## Y2SO6 [I-42m]
evGW@r2SCAN results
computed smallest direct gap: 8.586 eV

## RhPdNi2Si2 [P4mm]
r2SCAN meta-GGA results
density of states within about 0.2 eV of the Fermi level: 0.325 states/eV per atom

## CsTiS2 [R3m]
r2SCAN+rVV10 results
remark: doubtful
density of states within about 0.2 eV of the Fermi level: 0.333 states/eV per atom
mean Fermi velocity: 2.047 10⁵ m/s

## RhPt7 [Fm-3m]
DFT (PBEsol) results
density: 20.56 g/cm³
mean distance to the nearest neighbour: 2.757 Å
lattice constant a: 7.799 Å
mean distance from the Pt site to its 12 nearest neighbours: 2.757 Å

## Sc4TiMnCo6 [P-3m1]
BEEF-vdW results
density of states within about 0.4 eV of the Fermi level: 1.159 states/eV per atom
spin polarisation near the Fermi level: -7.16 %
largest spin moment on one atom: 2.527 μB

## CaCu2O3 [Pmmn]
DFT-LDA results
computed band gap: 0.00 eV

## NiCu4 [P4_2/m], P = 8 GPa
DFT (PBEsol) results
volume: 10.7 Å³ per atom

## Ba3Hf2O7 [I4/mmm]
HSE06 hybrid DFT results
remark: doubtful: it includes the strain energy of another functional's geometry
formation energy: -3.42 eV per atom

## Ti3Ru3IrPt2Sn3 [Imm2], uniaxially strained by +1.5% along [100]
r2SCAN+D3(BJ)-ATM results
remark: doubtful: the average over energy may be far from the value at the Fermi level itself, and can even change the other way
density of states within about 0.4 eV of the Fermi level: 0.326 states/eV per atom

## Ga3BP4 [I-42m], Fmm2-ordered
PET-OMAD-S (machine-learned potential) results
volume: 17.5 Å³ per atom

## Li7Cu [C2/m]
PET-OMat-S (machine-learned potential) results
remark: without LO-TO splitting
highest zone-center phonon frequency: 365 cm⁻¹

## Ti5Mo3C2N2 [C2]
r2SCAN meta-GGA results
formation energy: -0.82 eV per atom

## SrFe2O6 [P-31m]
rev-vdW-DF2 results
remark: not the ground state
net magnetic moment: 0.67 μB per atom

## B3N2As [R32], -1.5% biaxial strain parallel to (0001)
r2SCAN+rVV10 results
computed band gap: 1.22 eV

## AgAuCu3In [P-3m1], P-3m1 site ordering, fraction of unlike pairs = 0%
DFT (PBEsol) results
volume: 14.7 Å³ per atom

## RbZnAuTe2 [Cmme], -1.2% biaxial strain parallel to (010)
HSE06 hybrid DFT results
computed band gap: 2.22 eV